DFT results

In₆Al₂Sb₅PAs₂ in Imm2 by SCAN0 (remark: doubtful: it includes the strain energy of another functional's geometry) -> excess enthalpy over a mechanical mixture of Amm2 In₃AlP₃As and Amm2 In₃AlSb₃As 22.01 meV atom⁻¹